Calculated properties

With PBEsol, we obtain for Co7Ni (Pmm2, No. 25) an E_f of 0.0 eV per atom.

With SCAN, we obtain for Mg2ZrTiO6 (P4mm) (remark: doubtful: it includes the strain energy of another functional's geometry) an E_f of -3.1 eV per atom.

Calculations on SiGe5 (I-4m2, No. 119) with revTPSS yield an E_f of 0.0 eV per atom.

With TPSS, we obtain for KLiTa2O6 (Cmmm, No. 65) (remark: doubtful: it includes the strain energy of another functional's geometry) an E_f of -2.6 eV per atom.

With SevenNet-0 (machine-learned potential), we obtain for TaSiC2 (P3m1, No. 156) an E_f of -0.2 eV per atom.

With PBEsol, we obtain for AgBiS2 (Amm2, No. 38) an E_f of -0.2 eV per atom. As measured, AgBiS2 (phase not stated) has a formation enthalpy of -118.6 kJ/mol (298 K, EMF).

Calculations on Co4NiAl5 (P4/m, No. 83) with PBEsol (remark: doubtful) yield an E_f of -0.6 eV per atom.

Calculations on ordered ZnTe0.25Se0.75 (P-43m, No. 215) with PBEsol+D3 yield an E_f of -0.5 eV per atom.

With PBE, we obtain for Cs5RbCl6 (P2/m, No. 10) an E_f of -2.0 eV per atom.

With PBEsol, we obtain for SnCd2ZnO4 (P3m1, No. 156) an E_f of -1.1 eV per atom.

Calculations on HfZr3CN3 (Amm2, No. 38) with PBE yield an E_f of -1.6 eV per atom.

Calculations on NaHZr2O5 (Cm, No. 8) with PBE (remark: doubtful: it includes the strain energy of another functional's geometry) yield an E_f of -2.6 eV per atom.

With PBE, we obtain for K4NiAs2 (Cmcm, No. 63) an E_f of -0.3 eV per atom.

With SevenNet-0 (machine-learned potential), we obtain for LaYAl2O6 (I-42m, No. 121) an E_f of -3.3 eV per atom.

Calculations on Sr2MgB2Se6 (C2/m, No. 12) with r²SCAN (remark: doubtful: it includes the strain energy of another functional's geometry) yield an E_f of -1.1 eV per atom.

With SevenNet-0 (machine-learned potential), we obtain for PdCuSn2 (Pnnm) an E_f of -0.3 eV per atom.

With r²SCAN, we obtain for MgZnO2 (P3m1) (P3m1 order with 33% unlike pairs) an E_f of -2.2 eV per atom.

With PBE, we obtain for PtNi2CoAl2 (P4mm, No. 99) an E_f of -0.4 eV per atom.

Calculations on H2PbRu2As2O10 (C2/m, No. 12) with LAK (remark: not the ground state; doubtful: it includes the strain energy of another functional's geometry) yield an E_f of -1.4 eV per atom.

With PBE, we obtain for YMn2O4 (C2/c, No. 15) (remark: not the ground state) an E_f of -2.2 eV per atom.

Calculations on YGaAl2O6 (R3, No. 146) with PBEsol yield an E_f of -2.9 eV per atom.

Calculations on K3ZnCl5 (I4/mcm, No. 140) with PET-OMat-S (machine-learned potential) yield an E_f of -1.9 eV per atom.

Calculations on NbZrCrN3 (I4mm, No. 107) with MACE-MPA-0 (machine-learned potential) yield an E_f of -1.0 eV per atom.

Calculations on V3Mn2CoC (Fd-3m, No. 227) with PBE yield an E_f of -0.2 eV per atom.